First-principles data

formula  symmetry  functional  result
KMnRuO₆  P312, #149  r2SCAN shifted to the HSE06 gap  calculated offset of the absorption onset above the band gap 0.03 eV; direct-transition absorption onset at α = 10 × 10⁴ cm⁻¹ 2.09 eV; coefficient of direct absorption for 589 nm light 11 per μm; ideal solar conversion efficiency of a 0.5 micron thick PV cell without phonon-assisted absorption 26.2 %
NdMgSn  I4/mmm  r²SCAN  Vzz(Mg) 0.39 ×10²¹ V/m²; ηQ(Mg) 0.89; magnitude of the Mg quadrupole coupling constant 1.90 MHz; max. NQR freq. (Mg) 0.511 MHz; Vzz(Sn) 6.89 ×10²¹ V/m²; ηQ(Sn) 0.00
Sr2Bi2Se5  P-3m1  r2SCAN+rVV10  heat of formation -1.27 eV/atom
Fe₄NiGe₂  R-3m, #166  HSE06  calculated band gap Eg 0.00 eV
C16H14N2O6S2  P21/c  r2SCAN+rVV10  magnitude of the S quadrupole coupling constant 10.6 MHz; max. NQR freq. (S) 5.30 MHz
Ru6PdP4  P-6m2  r²SCAN  PDOS(EF) of ruthenium 4d orbitals per eV per atom of Ru 0.91; PDOS(EF) of palladium 4d orbitals per eV per atom of Pd 0.64; PDOS(EF) of phosphorus 3p orbitals per eV per atom of P 0.13
V₂Al₅Ge₅  Cmcm, #63  r²SCAN  ρλ product along the least favorable axis 40.2 ×10⁻¹⁶ Ω m²
RbAuF₄  I4/mcm, #140  r²SCAN  calculated band gap Eg 3.04 eV
TiTaRh2  P4/mmm  r²SCAN  mean atoms-in-molecules (AIM) charge on Ti 1.38 e; mean atoms-in-molecules (AIM) charge on Ta 1.11 e; mean atoms-in-molecules (AIM) charge on Rh -1.25 e
Na₅PbO₅  C2/m, #12  r²SCAN  ρλ product along the least favorable axis 159 ×10⁻¹⁶ Ω m²; current spin polarization -100 %
Co₄ZnGe₂  R-3m, #166  r²SCAN  PDOS(EF) of cobalt 3d orbitals per eV per atom of Co 0.60; PDOS(EF) of zinc 3d orbitals per eV per atom of Zn 0.020; PDOS(EF) of germanium 4s orbitals per eV per atom of Ge 0.023; PDOS(EF) of germanium 4p orbitals per eV per atom of Ge 0.14
LaPt₄Al₆  P-6m2, #187  r²SCAN  imaginary part of the dielectric constant due to interband transitions at 0.5 eV 76; imaginary part of the dielectric constant due to interband transitions at 0.75 eV 66; imaginary part of the dielectric constant due to interband transitions at 1 eV 34; imaginary part of the dielectric constant due to interband transitions at 1.25 eV 23; imaginary part of the dielectric constant due to interband transitions at 1.5 eV 17; imaginary part of the dielectric constant due to interband transitions at 2 eV 13